{"formula": "α-FeSi2", "case": "Sb_Si, substituted fraction x = 1/36", "xc": "HSEsol", "density of electronic states g(E) within roughly 0.4 eV on either side of the Fermi level [states/eV per atom]": 0.279}
{"formula": "Ti3V2Al", "sg": "Cmmm, No. 65", "xc": "r2SCAN+D3(BJ)", "remark": "doubtful: the cell and its end members may not have kept one structure", "enthalpy of mixing ΔH_mix from the Cmmm end members V5Al and Ti5Al [meV per atom]": 64.51}
{"formula": "ordered InP0.125As0.375Sb0.5", "sg": "Pmm2, No. 25", "case": "Mg_In (site 8 of 8), substituted fraction x = 1/16", "xc": "DFT-r2SCAN", "lattice constant a [angstrom]": 4.447, "unit-cell parameter b [angstrom]": 4.416, "c-axis length [angstrom]": 25.44, "doped-site bond distance d_avg, averaged over the 4 nearest neighbours [angstrom]": 2.781, "ΔV_atom/V_atom [%]": -0.502}
{"formula": "fcc Pd (111) surface", "case": "8.9 Å thick film", "experimental value": "Pd (fcc, Fm-3m): mean surface energy 2.1 J/m²", "xc": "DFT-PBEsol", "surface energy σ [J m-2]": 1.71}
{"formula": "LTO La2NiO4", "case": "Ba_La, Ba doping level: 25%", "xc": "DFT-r2SCAN", "net spin magnetisation per cell [μB]": 3, "max. atomic spin moment ms [μB]": 1.475}
{"formula": "Ti6PtTe2 (10-10) surface", "sg": "P-62m, No. 189", "case": "18.7 Å thick film", "xc": "DFT-PBEsol", "E_vac − EF [eV]": 3.81}
{"formula": "TiNb4Mo5 (110) surface", "sg": "P4/mmm, No. 123", "case": "4.5 Å thick film", "xc": "DFT-r2SCAN", "E_vac − EF [eV]": 4.45}
{"formula": "Nb5S2", "sg": "P-1", "case": "neutral S interstitial, 28-atom cell, S-rich", "xc": "DFT-HSE06", "remark": "doubtful: it includes the strain energy of another functional's geometry", "defect formation enthalpy ΔHf [eV]": -0.56}
{"formula": "ZrRu2Si2", "sg": "I4/mmm", "xc": "HISS", "elastic modulus C33 [GPa]": 367.8, "elastic modulus C44 [GPa]": 89.18, "VRH Poisson's ratio": 0.289, "polycrystalline P-wave velocity [km/s]": 6.918, "S-wave velocity of the polycrystalline material [km/s]": 3.765, "θD from the mean sound velocity [K]": 505.2}
{"formula": "Ag7Al", "sg": "I4/mmm, No. 139", "xc": "PET-OMat-S (machine-learned potential)", "isotropic shear modulus μ (Hill approximation) [GPa]": 23.29, "VRH-averaged elastic modulus E [GPa]": 64.37, "elastic modulus C11 [GPa]": 106.0, "elastic modulus C12 [GPa]": 84.13, "elastic modulus C13 [GPa]": 82.55, "elastic modulus C33 [GPa]": 106.0}
{"formula": "SrZnO2", "sg": "P3121, No. 152", "case": "neutral V_Sr, supercell size: 36 atoms, reference: pure elements", "xc": "DFT-r2SCAN", "defect formation enthalpy ΔHf [eV]": 8.12}
{"formula": "Sc2CoSi2", "sg": "P4/mbm", "case": "neutral Co-on-Si antisite, 30-atom cell, from the pure elements", "xc": "r2SCAN+rVV10", "defect formation enthalpy ΔHf [eV]": 2.21}
{"formula": "CaNi2RuO6", "sg": "R3, No. 146", "case": "neutral He_i, simulation box of 40 atoms", "xc": "PBEsol+DMFT", "maximum PM-phase persistent d-shell moment [μB]": 2.371, "largest instantaneous d-shell magnetic moment [μB]": 2.706}
{"formula": "Nb12Ta3Mo", "sg": "Amm2, No. 38", "xc": "SG4", "calculated electronic band gap [eV]": 0.00}
{"formula": "Pd3Zn2O8", "sg": "C2/m, No. 12", "xc": "MACE-MPA-0 (machine-learned potential)", "volume [Å³ per atom]": 11.8}
{"formula": "Bi2O2Se", "sg": "I4/mmm, No. 139", "case": "S_Se, substituted fraction x = 1/5", "xc": "DSH", "calculated largest energy gap near the Fermi level [eV]": 1.225, "calculated energy gap between occupied and unoccupied states [eV]": 1.225}